Computed values

compound  space group  functional  remark  E_f [eV/atom]
NaLuRuH6  F-43m  hybrid DFT (HSE06)  doubtful: it includes the strain energy of another functional's geometry  -0.60